Mg<sub>6</sub>CuAu<sub>5</sub> (Cmmm, No. 65) by r²SCAN -> real part of the dielectric constant at a wavelength of 633 nm -30, ε<sub>2</sub> at 633 nm 15
NaLi<sub>2</sub>TiCl<sub>6</sub> (P1, No. 1) by r²SCAN+U -> on-site magnetic moment m_Ti 0.84 μB